| compound | symmetry | case | experimental value | method | remark | result |
|---|---|---|---|---|---|---|
| Na4CdAs2 | R-3m | neutral Na vacancy (9-fold site), 28-atom cell | - | r²SCAN+rVV10 | doubtful | net μ_spin per cell 0.331 Bohr magnetons; largest on-site spin moment 0.040 Bohr magnetons |
| Zr2TiVN4 | R3m | Ni substituting for V, 1 in 4 | - | DFT (LDA) | doubtful: it includes the strain energy of another functional's geometry | substitution energy 3.15 eV |
| rhombohedral CoPt | R3m | (11-20) face, slab thickness = 6.7 Å | - | BEEF-vdW | doubtful: it includes the strain energy of another functional's geometry | specific surface energy 1.91 J m-2 |
| 2H-BaNiO3 | - | Cu incorporated on the Ni sublattice, 1 out of 6 | - | PBEsol+DMFT | - | largest long-lived d-shell local moment in the paramagnetic state 0.506 Bohr magnetons; largest unscreened (instantaneous) d-shell local moment 1.190 Bohr magnetons |
| tetragonal Ta2Se | P4/nmm | Zn incorporated on the Ta sublattice (14-fold site), 1 out of 16 | - | r²SCAN+D3(BJ) | - | unit-cell edge length a 3.347 angstrom; length of lattice vector c 9.968 angstrom; mean dopant–neighbour distance over the 14 closest atoms 3.015 angstrom; relative change in volume per atom -0.397 % |
| CaV2O6 | C2/m | Ta substituting for Ca, 25% Ta | - | PBEsol+DMFT | - | largest long-lived d-shell local moment in the paramagnetic state 0.598 Bohr magnetons; largest unscreened (instantaneous) d-shell local moment 1.586 Bohr magnetons |
| rhombohedral Nb2Co3Cu | R-3m | neutral antisite Cu on the Nb sublattice, cell size N_atoms = 24 | - | OFR2 | - | DOS within ~0.4 eV of E_F 1.202 states/eV per atom; spin polarization ratio near the Fermi energy -12.68 %; net μ_spin per cell 13.22 Bohr magnetons; largest on-site spin moment 1.041 Bohr magnetons |
| orthorhombic Zr2IrPtSi2 | Pmn21 | (100) face, slab thickness = 3.9 Å | - | DFT (r2SCAN) | - | vacuum work function 4.24 eV |
| tetragonal AgBi3Te4 | I4/mmm | - | - | hybrid DFT (HSE06) | - | volume per atom 31.6 Å^3/atom |
| chalcopyrite AgAlSe2 | - | Na incorporated on the Al sublattice, x_Na = 25% | undoped AgAlSe2 (chalcopyrite, I-42d): band gap 2.55 eV | hybrid DFT (HSE06) | doubtful | calculated largest E_g near the Fermi energy 1.518 eV; net μ_spin per cell 2 Bohr magnetons; largest on-site spin moment 0.274 Bohr magnetons |
| rhombohedral PdNi3Ga3Al | R3 | - | - | DFT (r2SCAN) | - | DOS within ~0.4 eV of E_F 0.346 states/eV per atom |
| rhombohedral Ta3Mo4 | R-3m | (0001) face, slab thickness = 13.0 Å | - | hybrid DFT (HSE06) | doubtful: it includes the strain energy of another functional's geometry | specific surface energy 3.88 J m-2 |